Calculated properties

thermal ALD of NiSi on Ni/Si-terminated NiSi(111) from Ni(dmap)2, then Si2Cl6, then H2, doses: 10 Pa for 2 s then 100 Pa for 10 s then 100 Pa for 10 s, with 5 s purges, dmap: 1-dimethylamino-2-propoxide / a mean-field microkinetic model on RPBE//rev-vdW-DF2 (worse than guessing on published processes) (remark: this model missed its lab check; the precursor already loosens a ligand as it lands; the model has no sink for the precursor's carbon, so any that stays limits growth; saturation is unsure, as dense layers rebuild the surface; no growth of NiSi, with solid SiO2 favoured; that may be false, as this functional puts deposition too far uphill; not yet steady) / net growth per cycle (GPC) of Ni at 300 °C: 0.10 atoms/nm² / net growth per cycle (GPC) of Si at 300 °C: 0.050 atoms/nm²